First-principles data

MACE-MPA-0 (machine-learned potential) run on Ag7Cu (space group P4/mmm, tetragonal), under biaxial strain of +2% in the (110) plane finished: energy relative to the unstrained cell = 2.824 meV/atom, mean in-plane stress, positive in tension = 1.210 GPa
r²SCAN+D3(BJ) run on ordered Hf0.5Zr0.5SnS4 (space group P2/m, monoclinic), +6.75% shear, axes [100] and [010] finished: energy relative to the unstrained cell = 13.92 meV/atom, shear stress = 2.876 GPa